Computed values

a (1 0 0)-oriented CuScSe₂ surface [I4̄2d, No. 122] was studied in r²SCAN+rVV10, where its ionization energy equals 5.59 eV.
scheelite-type zirconium germanate was studied in r²SCAN, where its formation enthalpy equals -2.80 eV per atom.
RbCO₂F [P2₁/c, No. 14] was studied in diffusion Monte Carlo on cohesion (with LDA's fixed nodes), where its atomisation energy per atom calculated with diffusion QMC equals 4.89 eV per atom.
Within r²SCAN, cubic thulium oxide is found to have a formation enthalpy of -4.01 eV per atom. As measured, it has a formation enthalpy of -1889 kJ/mol, or -3.915 eV/atom (C-type (bcc), 298.15 K).